First-principles data

crystal; space group; case; functional; result
(0001) A-type yttrium oxide surface; -; thickness t = 5.8 Å; PBEsol; E_vac − E_VBM 6.40 eV
MoWN2; Cm; neutral vacancy on the Mo sublattice (V_Mo) (site 2 of 2), cell size N_atoms = 24; PBE; DOS near EF (about ±0.4 eV) 0.436 states/eV per atom
NbTaSi2; Amm2; (010) surface, 4.9 Å film; RPBE; work function 3.99 eV
SrSiN2; P21/c; neutral vacancy on the N sublattice (V_N) (3-fold site), cell size N_atoms = 32; PBEsol; "total magnetic moment per cell 0.999 Bohr magnetons; maximum spin magnetic moment on a single atom 0.049 Bohr magnetons"